* Y2InAl in Amm2, constrained to the Y2InSn lattice: optB88-vdW density of states within about 0.2 eV of the Fermi energy 0.924 states/eV per atom
* Na2CuAg3Cl6 in C2, under biaxial strain of -3.6% in the (100) plane, other dimensions fixed: ωB97X computed E_g (direct) 7.570 eV
* W2RuPt in P4/mmm: PBEsol+DMFT largest long-lived d-shell local moment in the paramagnetic state 0.068 μB, largest instantaneous d-shell magnetic moment 1.513 μB, quasiparticle mass renormalisation 1.045
* Li2AuI in Fm-3m: r²SCAN E_f -0.65 eV/atom